First-principles data

hydroxylated β-Ga2O3(010), with 5.8 terminal OH and 5.8 bridging OH per nm², after replacing 2.9 OH per nm² by Cl, 1.37 nm² cell
functional: r2SCAN+rVV10
Q_Bader (mean) of added Cl bound to 1 Ga: -0.64 e
mean Cl-Ga bond length for added chlorine bonded to 1 Ga: 2.228 Å

initially bare TiN(111), ending in Ti, after replacing 6.5 N per nm² by 3 Cl each, 0.93 nm^2 surface supercell
functional: r2SCAN+rVV10
remark: a rebuilt layer, which a real surface needn't reach; r2SCAN+rVV10's magnetism here may be an artefact; the slab may be too thin
Q_Bader (mean) of added Cl bound to 3 Ti: -0.73 e
mean Cl-Ti bond length for added chlorine bonded to 3 Ti: 2.471 Å

initially bare Ir(111), after adsorbing 15.7 N per nm², 0.76 nm² cell
functional: r2SCAN+rVV10
remark: a rebuilt layer, which a real surface needn't reach
Q_Bader (mean) of added N bound to 3 Ir: -0.76 e
mean N-Ir bond length for added nitrogen bonded to 3 Ir: 1.940 Å

a rearranged form of hydroxylated hexagonal La2O3(0001), with OH, after replacing 10.0 OH per nm² by Cl, 1.20 nm² cell
functional: r2SCAN+rVV10
remark: a rebuilt layer, which a real surface needn't reach
mean Bader atomic charge q_B of added Cl bonded to 3 neighboring La, one or more of them over 0.6 Å higher than the Cl: -0.79 e
mean bonded Cl–La interatomic distance for introduced chlorine (coordinated by 3 La, at least one exceeding its height by more than 0.6 Å): 3.072 Å

α-quartz SiO2(0001) with 9.7 OH per nm² before adsorption, all in geminal Si(OH)2 pairs, after taking up 5.6 HCl per nm², 1.44 nm^2 surface supercell
functional: r2SCAN+rVV10
Q_Bader (mean) of added Cl bound to 1 H: -0.41 e
mean Cl-H bond length for added chlorine bonded to 1 H: 1.338 Å

initially bare Mo(110), after adsorbing 14.3 H per nm², 0.84 nm² cell
functional: r2SCAN+rVV10
Q_Bader (mean) of added H bound to 3 Mo: -0.47 e
mean H-Mo bond length for added hydrogen bonded to 3 Mo: 1.976 Å

initially bare amorphous HfO2, after adsorbing 7.5 HBr per nm², 1.20 nm² cell
functional: r2SCAN+rVV10
remark: a rebuilt layer, which a real surface needn't reach; one patch of a glass that a learned potential made
Q_Bader (mean) of added H bound to 1 O: 0.62 e
mean H-O bond length for added hydrogen bonded to 1 O: 0.984 Å

initially bare Si(111), with adatoms and rest atoms (2×2), after adsorbing 2.6 H per nm², 1.53 nm² cell
functional: r2SCAN+rVV10
remark: a rebuilt layer, which a real surface needn't reach
Q_Bader (mean) of added H bound to 1 Si: -0.66 e
mean H-Si bond length for added hydrogen bonded to 1 Si: 1.496 Å